Calculated properties

## Ni4Au [Immm]
r2SCAN results
remark: doubtful: it includes the strain energy of another functional's geometry
formation energy from the elements: 0.09 eV atom⁻¹